First-principles data

* H_i near the a-Al2O3/a-SiO2 interface, 4.7 Å deep in the amorphous SiO2 measured from interface #1, number of bonds: 1 to O for charge +1 e, 1 to Si for charge -1 e: hybrid DFT (HSE06) (remark: one site in one model; shallow levels aren't counted; includes a wider rearrangement of the stack) lowest-formation-energy charge state with the Fermi level at the valence band edge of amorphous Al2O3 1 e, charge state of lowest formation energy at the conduction band minimum of amorphous Al2O3 -1 e